Ti6AlSiC4 (space group No. 187)
functional: DFT-LDA
volume: 11.8 Å³/atom

SrCaAg4S4 (space group No. 12)
functional: HSE
volume: 21.7 Å³/atom

BaSnTeO6 (space group No. 188)
functional: r²SCAN
volume: 15.9 Å³/atom

Co2TiSi2 (space group I4/mmm)
functional: GGA-PBEsol
volume: 12.5 Å³/atom